Relaxed structures from a DFT study of one Cd atom on free-standing monolayer 1T-SnS2 with one S vacancy in the upper face

They can include metastable forms and reference structures, such as a clean host or a free molecule. Learned potentials proposed many of the starting structures, and made any amorphous part.

A slab (CdS31Sn16), relaxed in r2SCAN+rVV10:
48
Lattice="14.6204 0 0 -7.3102 12.6617 0 0 0 17" pbc="T T F"
S 7.308 8.178 6.7
S -5.434 11.617 6.819
S 5.436 11.631 6.832
S 7.307 2.129 7.013
S 5.443 5.205 7.002
S 9.173 5.206 7.004
S 3.647 8.449 6.964
S -3.656 8.451 6.971
S -0.004 8.46 6.983
S -1.813 11.634 6.965
S 1.811 11.633 6.965
S 3.601 2.109 7.123
S 11.02 2.107 7.129
S -1.822 5.265 7.098
S 1.815 5.265 7.093
S -0.013 2.198 7.176
Sn 7.31 10.344 7.769
Sn 5.454 7.347 8.369
Sn 9.16 7.345 8.372
Sn -3.66 10.592 8.388
Sn -0.003 10.561 8.431
Sn 3.655 10.588 8.386
Sn 5.487 1.058 8.494
Sn 9.13 1.058 8.493
Sn 7.307 4.209 8.475
Sn -1.819 7.405 8.483
Sn 1.812 7.404 8.478
Sn 3.644 4.242 8.567
Sn 10.97 4.242 8.571
Sn -0.002 4.253 8.627
Sn 1.847 1.104 8.652
Sn 12.772 1.104 8.665
S 5.652 9.647 9.694
S 8.955 9.658 9.7
S 7.311 0.015 9.918
S 7.307 6.402 9.85
S -1.856 9.518 9.89
S 1.849 9.516 9.888
S 5.503 3.19 9.975
S 9.112 3.191 9.976
S -0.002 6.388 10
S 3.715 6.412 9.951
S 10.897 6.411 9.957
S -3.497 12.533 10.008
S 3.506 12.535 10.004
S -1.87 3.306 10.117
S 1.863 3.312 10.113
Cd 7.317 12.17 10.3

A slab (CdS31Sn16), relaxed in r2SCAN+rVV10:
48
Lattice="14.6204 0 0 -7.3102 12.6617 0 0 0 17" pbc="T T F"
S 7.312 8.317 6.639
S 0.109 2.215 6.705
S 3.76 2.176 6.651
S -3.653 8.453 6.725
S 5.45 11.472 6.691
S -5.536 11.646 6.698
S -1.833 11.608 6.724
S 7.372 2.119 6.752
S 10.944 2.13 6.803
S 9.168 5.225 6.753
S -1.833 5.288 6.775
S 1.823 5.274 6.797
S 5.487 5.277 6.759
S -0.022 8.46 6.755
S 3.66 8.454 6.792
S 1.817 11.615 6.77
Sn 1.95 1.182 7.98
Sn 7.267 10.386 7.956
Sn 5.523 1.07 8.173
Sn 7.334 4.213 8.224
Sn 3.675 4.261 8.239
Sn -1.821 7.393 8.219
Sn 5.463 7.358 8.234
Sn 9.152 7.352 8.172
Sn -3.653 10.556 8.167
Sn 0.002 10.552 8.217
Sn 9.149 1.05 8.268
Sn 12.766 1.076 8.271
Sn -0.015 4.24 8.261
Sn 10.982 4.222 8.272
Sn 1.821 7.397 8.25
Sn 3.636 10.565 8.252
S 3.567 0.019 9.591
S 9.075 9.576 9.582
S 7.257 0.008 9.682
S 1.846 3.092 9.672
S 5.483 3.167 9.67
S 9.132 3.175 9.721
S -0.003 6.346 9.712
S 3.692 6.319 9.739
S 7.314 6.341 9.668
S -3.683 6.383 9.684
S -1.857 9.52 9.668
S 1.822 9.503 9.707
S 5.567 9.535 9.66
S -1.813 3.364 9.801
S 3.492 12.556 9.797
Cd -7.266 12.629 10.361

A slab (CdS31Sn16), relaxed in r2SCAN+rVV10:
48
Lattice="14.6204 0 0 -7.3102 12.6617 0 0 0 17" pbc="T T F"
Cd 13.352 0.733 6.514
S 0.311 2.479 6.799
S 5.321 11.153 6.795
S 3.876 2.219 7.046
S 7.327 8.189 7.036
S -5.681 11.719 6.976
S 5.476 5.276 7.233
S -3.667 8.376 7.196
S -1.776 11.65 7.198
S 7.429 2.08 7.31
S 9.224 5.185 7.309
S -1.9 5.288 7.347
S 1.847 5.364 7.293
S 3.586 8.379 7.289
S -0.021 8.454 7.301
S 1.78 11.662 7.345
S 11.204 1.973 7.64
Sn 1.988 1.222 8.238
Sn 7.248 10.323 8.223
Sn -3.699 10.578 8.602
Sn 5.514 1.061 8.667
Sn 3.673 4.266 8.695
Sn 5.452 7.346 8.689
Sn 9.149 7.355 8.663
Sn 7.32 4.215 8.755
Sn -0.013 4.298 8.765
Sn -1.852 7.428 8.761
Sn 1.803 7.4 8.796
Sn 3.581 10.524 8.759
Sn -0.048 10.552 8.762
Sn 9.121 1.028 8.912
Sn 10.98 4.249 8.912
Sn 12.826 1.037 9.575
S 3.501 0.113 9.977
S 1.819 3.006 10.04
S 5.621 9.592 10.029
S 8.958 9.574 9.969
S 5.428 3.135 10.165
S 3.672 6.323 10.228
S 7.311 6.395 10.161
S -1.908 9.544 10.185
S 7.202 -0.001 10.252
S 9.145 3.162 10.313
S -3.711 6.426 10.251
S -0.009 6.391 10.257
S 1.772 9.475 10.254
S -1.816 3.379 10.486
S 3.478 12.542 10.483

A slab (CdS31Sn16), relaxed in r2SCAN+rVV10:
48
Lattice="14.6204 0 0 -7.3102 12.6617 0 0 0 17" pbc="T T F"
Cd 1.852 3.132 6.275
S -0.118 2.256 7.518
S 7.284 8.225 7.487
S -3.651 8.453 7.649
S -5.476 11.539 7.556
S 5.476 11.553 7.58
S 10.919 2.114 7.746
S 5.419 5.19 7.741
S 9.125 5.203 7.697
S -1.854 5.314 7.686
S 1.849 5.323 7.682
S 0.003 8.508 7.68
S 3.647 8.47 7.677
S -1.816 11.648 7.724
S 1.819 11.637 7.722
S 7.263 2.094 7.79
S 3.553 2.055 7.887
Sn 7.325 10.338 8.715
Sn 9.15 7.349 9.095
Sn -1.835 7.419 9.129
Sn 5.456 7.359 9.12
Sn -3.681 10.57 9.107
Sn 3.678 10.577 9.127
Sn 9.133 1.065 9.224
Sn 12.777 1.084 9.184
Sn 7.298 4.198 9.215
Sn 10.96 4.233 9.191
Sn -0.046 4.26 9.157
Sn 1.819 7.479 9.202
Sn -0.01 10.564 9.175
Sn 5.481 1.005 9.326
Sn 3.64 4.226 9.302
Sn 1.58 0.948 9.456
S 5.61 9.577 10.476
S 9.021 9.558 10.471
S -0.021 6.358 10.597
S 7.294 6.352 10.589
S 10.931 6.366 10.609
S -1.859 9.5 10.6
S 1.857 9.546 10.644
S 5.467 3.179 10.725
S 9.137 3.18 10.681
S -1.831 3.315 10.682
S 1.767 3.349 10.693
S 3.688 6.388 10.657
S -3.61 12.543 10.718
S 0.034 12.642 10.704
S 3.666 12.616 10.663

A slab (CdS31Sn16), relaxed in r2SCAN+rVV10:
48
Lattice="14.6204 0 0 -7.3102 12.6617 0 0 0 17" pbc="T T F"
Cd 14.323 0.178 6.107
S 3.842 2.21 7.501
S 7.322 8.236 7.5
S -5.56 11.658 7.47
S 0.078 2.276 7.555
S 5.384 11.467 7.559
S 1.842 5.335 7.746
S 5.497 5.273 7.686
S -3.644 8.381 7.657
S 3.616 8.408 7.745
S -1.764 11.636 7.656
S 7.438 2.088 7.755
S 9.226 5.186 7.755
S -1.862 5.286 7.793
S -0.019 8.458 7.751
S 1.807 11.64 7.794
S 11.202 1.98 8.057
Sn 1.983 1.235 8.753
Sn 7.238 10.333 8.751
Sn 5.534 1.065 9.112
Sn 3.678 4.27 9.142
Sn 5.456 7.349 9.142
Sn 9.16 7.345 9.113
Sn -3.659 10.56 9.067
Sn 7.343 4.207 9.2
Sn -1.841 7.401 9.205
Sn 1.822 7.395 9.219
Sn -0.014 10.564 9.205
Sn 9.19 1.042 9.337
Sn 11.007 4.191 9.337
Sn -0.012 4.279 9.269
Sn 3.604 10.541 9.269
Sn 12.928 0.984 9.772
S 3.49 0.102 10.432
S 8.972 9.597 10.433
S 1.873 3.032 10.54
S 5.626 9.532 10.54
S 5.447 3.147 10.599
S 7.313 6.38 10.599
S -1.898 9.543 10.626
S 7.225 0.003 10.684
S 3.683 6.32 10.673
S -3.696 6.413 10.684
S 0.008 6.385 10.703
S 1.79 9.471 10.702
S 9.13 3.176 10.759
S -1.808 3.35 10.893
S 3.513 12.561 10.892

A slab (CdS31Sn16), relaxed in r2SCAN+rVV10:
48
Lattice="14.6204 0 0 -7.3102 12.6617 0 0 0 17" pbc="T T F"
Sn 2.12 1.154 6.129
S 0.17 2.65 6.798
Cd 13.222 0.877 6.916
S 5.372 11.214 7.244
S 3.985 2.289 7.41
S 7.32 8.176 7.499
S -5.526 11.524 7.455
S 1.822 5.386 7.638
S -1.807 11.595 7.639
S 5.472 5.245 7.701
S -3.652 8.442 7.715
S 3.616 8.43 7.684
S -0.019 8.47 7.712
S 1.818 11.655 7.749
S 7.387 2.078 7.79
S 9.196 5.177 7.788
S -1.878 5.25 7.807
S 11.149 2.01 8.08
Sn 7.294 10.345 8.635
Sn 3.551 4.162 9.115
Sn 0.057 4.276 9.124
Sn 5.44 7.322 9.11
Sn 9.145 7.362 9.144
Sn 3.596 10.541 9.132
Sn -3.682 10.649 9.133
Sn 5.377 1.006 9.164
Sn 7.267 4.192 9.206
Sn -1.833 7.429 9.21
Sn 1.812 7.399 9.176
Sn -0.047 10.553 9.189
Sn 9.086 1.028 9.336
Sn 10.966 4.258 9.381
Sn 12.888 1.052 9.959
S 1.727 3.056 10.358
S 5.596 9.638 10.4
S 8.974 9.605 10.425
S -3.691 12.648 10.519
S 5.403 3.143 10.597
S 3.653 6.329 10.605
S -0.003 6.359 10.631
S 7.283 6.362 10.611
S -1.875 9.511 10.633
S 1.828 9.498 10.634
S 9.103 3.171 10.748
S -3.705 6.425 10.716
S -0.071 12.635 10.674
S 3.519 12.523 10.826
S -1.797 3.389 10.872

A slab (CdS31Sn16), relaxed in r2SCAN+rVV10:
48
Lattice="14.6204 0 0 -7.3102 12.6617 0 0 0 17" pbc="T T F"
Cd 1.276 0.739 6.509
S -0.313 2.478 6.796
S -5.324 11.156 6.807
S 10.737 2.218 7.041
S 7.288 8.193 7.042
S 5.674 11.715 6.973
S 9.137 5.277 7.234
S 3.661 8.373 7.199
S 1.768 11.65 7.198
S 7.185 2.08 7.314
S 5.392 5.186 7.315
S 1.897 5.289 7.35
S -1.852 5.366 7.292
S -3.591 8.382 7.294
S 0.015 8.453 7.304
S -1.787 11.662 7.352
S 3.414 1.973 7.648
Sn 12.628 1.219 8.227
Sn 7.366 10.327 8.231
Sn 3.692 10.576 8.602
Sn 9.102 1.061 8.666
Sn 10.943 4.266 8.691
Sn 9.164 7.346 8.691
Sn 5.467 7.355 8.667
Sn 7.296 4.215 8.76
Sn 0.008 4.297 8.763
Sn -1.809 7.4 8.798
Sn 1.847 7.427 8.765
Sn -3.586 10.525 8.769
Sn 0.043 10.551 8.766
Sn 5.496 1.028 8.921
Sn 3.636 4.25 8.921
Sn 1.791 1.038 9.578
S 11.117 0.114 9.971
S 12.8 3 10.033
S 5.655 9.575 9.973
S 8.995 9.589 10.036
S 9.191 3.133 10.164
S 10.944 6.32 10.229
S 7.306 6.396 10.165
S 1.903 9.542 10.188
S 7.417 0 10.256
S 5.473 3.163 10.32
S 0.003 6.39 10.258
S 3.706 6.428 10.257
S -1.776 9.473 10.26
S 1.811 3.381 10.49
S -3.482 12.544 10.491

A slab (CdS31Sn16), relaxed in r2SCAN+rVV10:
48
Lattice="14.6204 0 0 -7.3102 12.6617 0 0 0 17" pbc="T T F"
Sn 1.757 1.301 6.217
S -0.125 2.325 7.494
S 7.276 8.212 7.527
S 3.742 2.162 7.648
S 5.414 11.531 7.637
S 5.427 5.209 7.73
S 9.139 5.17 7.744
S -1.908 5.311 7.747
S 1.788 5.308 7.706
S 3.609 8.427 7.708
S -3.719 8.487 7.728
S -0.062 8.472 7.717
S -1.884 11.597 7.748
S 7.319 2.047 7.808
S 1.784 11.613 7.757
S -5.597 11.707 7.773
S 11.112 1.981 7.969
Sn 7.182 10.301 8.783
Sn 5.4 7.302 9.147
Sn 9.111 7.321 9.135
Sn 3.553 4.192 9.195
Sn 7.274 4.165 9.21
Sn -0.039 4.261 9.174
Sn -1.875 7.395 9.189
Sn 1.778 7.397 9.177
Sn -0.028 10.54 9.214
Sn 3.618 10.548 9.177
Sn -3.679 10.569 9.247
Sn 5.434 0.996 9.263
Sn 9.159 1.023 9.302
Sn 10.961 4.179 9.272
Sn 12.956 0.958 9.547
Cd 1.565 0.972 9.618
S 5.526 9.485 10.539
S 8.929 9.592 10.49
S 5.396 3.138 10.647
S 3.614 6.316 10.649
S 7.263 6.326 10.61
S -0.039 6.37 10.637
S 9.093 3.163 10.729
S 1.729 3.253 10.679
S 10.886 6.38 10.663
S -1.875 9.468 10.674
S 1.81 9.474 10.654
S -3.656 12.588 10.733
S -0.037 12.621 10.706
S -1.823 3.335 10.758
S 3.577 12.535 10.783

A slab (CdS31Sn16), relaxed in r2SCAN+rVV10:
48
Lattice="14.6204 0 0 -7.3102 12.6617 0 0 0 17" pbc="T T F"
Cd 13.139 0.743 6.569
S 0.291 2.377 6.758
S 5.29 11.117 6.908
S 3.925 2.244 7.002
S -5.41 11.641 7.019
S 1.823 5.315 7.223
S -1.805 11.598 7.228
S 7.428 2.127 7.322
S -1.882 5.259 7.3
S 5.555 5.341 7.278
S -3.669 8.411 7.258
S -0.025 8.416 7.262
S 3.611 8.37 7.297
S 1.81 11.645 7.345
S 9.165 5.266 7.369
S 7.327 8.485 7.411
S 11.078 2.048 7.573
Sn 2.048 1.146 8.114
Sn 3.688 4.26 8.632
Sn 5.531 1.05 8.671
Sn -0.01 4.254 8.652
Sn -1.842 7.421 8.742
Sn -0.028 10.53 8.745
Sn 3.618 10.5 8.734
Sn -3.692 10.56 8.652
Sn 7.32 4.246 8.797
Sn 1.813 7.382 8.751
Sn 5.475 7.402 8.801
Sn 9.124 7.437 8.823
Sn 9.105 1.023 8.891
Sn 10.958 4.272 8.882
Sn 7.252 10.66 8.88
Sn 12.812 1.042 9.523
S 1.748 2.932 9.904
S 3.523 0.093 9.966
S 5.436 3.144 10.151
S 3.619 6.232 10.203
S 0.002 6.309 10.18
S -1.862 9.531 10.178
S 1.786 9.484 10.21
S 7.22 0.005 10.251
S 9.132 3.16 10.299
S 7.292 6.326 10.28
S -3.655 6.381 10.262
S 5.283 9.409 10.292
S -5.316 9.501 10.266
S -1.761 3.411 10.399
S 3.473 12.525 10.431

A slab (CdS31Sn16), relaxed in r2SCAN+rVV10:
48
Lattice="14.6204 0 0 -7.3102 12.6617 0 0 0 17" pbc="T T F"
Cd 1.373 0.913 6.566
S -5.412 11.223 6.763
S -0.34 2.522 6.91
S 7.278 8.142 7.005
S 5.461 11.523 7.021
S -3.632 8.425 7.224
S 3.623 8.427 7.232
S 5.425 5.165 7.325
S 9.144 5.179 7.281
S -1.88 5.348 7.3
S 1.856 5.272 7.348
S -0.022 8.475 7.264
S 1.795 11.634 7.262
S -1.829 11.662 7.303
S 7.274 2.091 7.374
S 10.978 2.075 7.415
S 3.529 2.042 7.577
Sn 7.265 10.316 8.119
Sn 9.142 7.337 8.634
Sn -0.039 4.278 8.738
Sn 5.442 7.347 8.674
Sn 1.809 7.421 8.747
Sn -3.633 10.541 8.655
Sn 0.024 10.546 8.745
Sn 3.668 10.58 8.657
Sn 9.174 1.041 8.829
Sn 7.313 4.2 8.801
Sn 10.97 4.219 8.806
Sn -1.837 7.4 8.752
Sn 5.516 1.035 8.886
Sn 12.902 1.051 8.88
Sn 3.63 4.265 8.893
Sn 1.79 1.044 9.524
S 8.964 9.679 9.907
S 5.617 9.564 9.971
S -0.003 6.373 10.213
S 7.302 6.382 10.153
S 10.885 6.411 10.206
S -1.86 9.504 10.183
S 1.861 9.507 10.182
S 5.467 3.173 10.302
S 9.129 3.184 10.285
S -1.816 3.38 10.296
S 3.692 6.407 10.254
S 3.56 12.514 10.272
S 0.029 12.635 10.266
S 1.789 3.393 10.434
S -3.49 12.481 10.401

A slab (CdS31Sn16), relaxed in r2SCAN+rVV10:
48
Lattice="14.6204 0 0 -7.3102 12.6617 0 0 0 17" pbc="T T F"
Cd 13.254 0.91 6.568
S 5.415 11.221 6.757
S 0.342 2.524 6.907
S 7.347 8.14 7.001
S -5.457 11.524 7.017
S -3.618 8.426 7.229
S 3.637 8.425 7.222
S 5.481 5.179 7.278
S 9.2 5.165 7.323
S -1.852 5.272 7.346
S 1.886 5.349 7.297
S 0.027 8.475 7.262
S -1.79 11.634 7.258
S 1.833 11.662 7.301
S 3.645 2.074 7.412
S 7.351 2.092 7.371
S 11.095 2.043 7.576
Sn 7.36 10.314 8.111
Sn 5.484 7.337 8.631
Sn 0.043 4.278 8.735
Sn 9.184 7.347 8.671
Sn -1.804 7.421 8.745
Sn -0.019 10.546 8.742
Sn 3.639 10.542 8.652
Sn -3.663 10.579 8.653
Sn 5.451 1.041 8.825
Sn 3.655 4.219 8.802
Sn 7.312 4.2 8.799
Sn 1.842 7.4 8.75
Sn 9.109 1.035 8.884
Sn 1.722 1.051 8.881
Sn 10.995 4.265 8.892
Sn 12.835 1.044 9.523
S 5.664 9.682 9.902
S 9.008 9.564 9.966
S 0.009 6.373 10.21
S 3.741 6.412 10.203
S 7.323 6.382 10.151
S -1.856 9.508 10.179
S 1.866 9.505 10.18
S 5.496 3.184 10.282
S 9.158 3.173 10.301
S 1.821 3.382 10.293
S -3.687 6.406 10.252
S -3.555 12.513 10.268
S -0.025 12.636 10.263
S -1.782 3.392 10.432
S 3.495 12.481 10.399
